DFT results

trigonal Sc2Ge2Se2S3 (P3m1, trigonal), (0001) in-plane biaxial strain of +0.5%
functional: rVV10
length of lattice vector a: 3.894 Å
lattice parameter c: 15.57 Å
density ρ: 3.975 g/cm^3
average nearest-neighbor distance: 2.683 Å
shortest Ge–neighbor distance in the first coordination shell: 2.745 Å
longest center-to-vertex distance in the Ge coordination polyhedron: 2.840 Å

graphite (C) (P6_3/mmc, hexagonal)
functional: r2SCAN+rVV10
length of lattice vector a: 2.457 Å
lattice parameter c: 6.671 Å
density ρ: 2.287 g/cm^3
average nearest-neighbor distance: 1.419 Å
shortest C–neighbor distance in the first coordination shell: 1.419 Å
longest center-to-vertex distance in the C coordination polyhedron: 1.419 Å
experiment: a = 2.456, c = 6.706 Å (graphite), density 2.25 g/cm³ (hexagonal (graphite))

trigonal Ge4Si5C3 (P3m1, trigonal), at p = 4 GPa
functional: r2SCAN+D3(BJ)
length of lattice vector a: 3.587 Å
lattice parameter c: 17.43 Å
density ρ: 3.994 g/cm^3
average nearest-neighbor distance: 2.069 Å
shortest Ge–neighbor distance in the first coordination shell: 1.976 Å
longest center-to-vertex distance in the Ge coordination polyhedron: 2.373 Å

orthorhombic BiSn (Cmce, orthorhombic)
functional: PBE
length of lattice vector a: 11.32 Å
cell parameter along the b axis: 6.484 Å
lattice parameter c: 6.593 Å
density ρ: 8.998 g/cm^3
average nearest-neighbor distance: 3.233 Å
minimum pair distance r_min around Bi sites: 3.337 Å

tetragonal TiPbO3
functional: PBEsol
length of lattice vector a: 3.870 Å
lattice parameter c: 4.195 Å
density ρ: 8.009 g/cm^3
average nearest-neighbor distance: 1.997 Å
experiment: a = 3.902, c = 4.156 Å (tetragonal perovskite, single crystal, 298 K, neutron diffraction), density 7.9 g/cm³ (single crystal)

hollandite-type MnO2, non-spin-polarized
functional: r2SCAN
length of lattice vector a: 9.811 Å
lattice parameter c: 2.669 Å
density ρ: 4.495 g/cm^3
average nearest-neighbor distance: 1.808 Å
experiment: MnO2 (α (hollandite type), I4/m): a = 9.878, c = 2.865 Å; MnO2 (α, I4/m): density 4.21 g/cm³

tetragonal VRuLa2O6 (P4/mmm, tetragonal), at p = 7.5 GPa
functional: PBE
length of lattice vector a: 3.938 Å
lattice parameter c: 7.626 Å
density ρ: 7.382 g/cm^3
average nearest-neighbor distance: 2.083 Å
shortest La–neighbor distance in the first coordination shell: 2.714 Å
longest center-to-vertex distance in the La coordination polyhedron: 2.786 Å

SrPt2As2 (P4/nmm)
functional: PBEsol
length of lattice vector a: 4.433 Å
lattice parameter c: 9.971 Å
density ρ: 10.64 g/cm^3
average nearest-neighbor distance: 2.675 Å
shortest As–neighbor distance in the first coordination shell: 2.472 Å
longest center-to-vertex distance in the As coordination polyhedron: 2.569 Å